Calculated properties

At the r2SCAN+D3(BJ) level, trigonal ordered Ga₀.₅Al₀.₅Te₀.₃₇₅Se₀.₁₂₅S₀.₅ in P3m1 shows an E_form of -0.7 eV/atom.
At the GGA-PBEsol level, orthorhombic Cu₈GaSiGe in Imm2 shows an E_form of 0.0 eV/atom.
At the PET-OMAD-S (machine-learned potential) level, hexagonal SrGaSi in P6̄m2 shows an E_form of -0.5 eV/atom.
According to r²SCAN, hexagonal Hf₃Zr₃AuSb₂ in P6̄2m has an E_form of -0.6 eV/atom.
At the r2SCAN+D4 level, rhombohedral ordered In₀.₂₅Ga₀.₇₅P₀.₂₅As₀.₇₅ in R3m shows an E_form of -0.4 eV/atom.
At the r²SCAN level, monoclinic ordered In₀.₈Al₀.₁Ga₀.₁P₀.₆Sb₀.₄ in C2 shows an E_form of -0.3 eV/atom.
According to optPBE-vdW, orthorhombic Zr₂ZnO in Cmcm has an E_form of -1.5 eV/atom.
At the SevenNet-l3i5 (machine-learned potential) level, monoclinic ordered Hf₀.₅ZrTi₀.₅S₃O in C2 shows an E_form of -1.6 eV/atom.
According to SCAN+rVV10, orthorhombic Bi₃AsSe₃O₄ in Amm2 (remark: doubtful: it includes the strain energy of another functional's geometry) has an E_form of -0.8 eV/atom.
According to r²SCAN, orthorhombic Rb₂TiF₅ in Immm has an E_form of -3.4 eV/atom.
At the r²SCAN level, monoclinic Pb₅SnSe₄S₂ in P2/m shows an E_form of -0.6 eV/atom.
According to optPBE-vdW, monoclinic HfZr₂Se₂Te₄ in Cm has an E_form of -1.0 eV/atom.
At the r²SCAN level, ZrTiV2Mo4N8 in C2/m shows an E_form of -0.9 eV/atom.
According to optPBE-vdW, CaFeCoC2 in I-4m2 (remark: doubtful: it includes the strain energy of another functional's geometry) has an E_form of -0.2 eV/atom.
At the PBEsol+D3(BJ) level, tetragonal ordered Mg₀.₅Cd₀.₅Se in I4̄2d (remark: doubtful: it includes the strain energy of another functional's geometry) shows an E_form of -0.8 eV/atom.
According to OFR2, triclinic Mn₁₀FeOs in P1 (remark: doubtful: it includes the strain energy of another functional's geometry) has an E_form of 0.1 eV/atom.
At the HSE06 level, MgPd6Zn5 in Cmmm (remark: doubtful: it includes the strain energy of another functional's geometry) shows an E_form of -0.8 eV/atom.
According to HSE06, tetragonal Mo₅B₂As in I4/mcm has an E_form of -0.3 eV/atom.
According to GGA-PBEsol, AlB3N4 in R3m has an E_form of -1.1 eV/atom.
According to BEEF-vdW, monoclinic Sn₁₁Si in C2 (remark: doubtful: it includes the strain energy of another functional's geometry) has an E_form of 0.1 eV/atom.
At the SCAN level, rhombohedral LaY₂Ga₆ in R3̄m (remark: doubtful: it includes the strain energy of another functional's geometry) shows an E_form of -0.8 eV/atom.
At the HSE06 level, hexagonal CrPt₃ in P6₃/mmc (remark: doubtful: it includes the strain energy of another functional's geometry) shows an E_form of -0.3 eV/atom.
At the GGA-PBEsol level, FrKScAgCl6 in F-43m shows an E_form of -1.8 eV/atom.
According to MACE-MPA-0 (machine-learned potential), tetragonal RuCo₂Ni₂Si₁₀ in I4/mmm has an E_form of -0.4 eV/atom.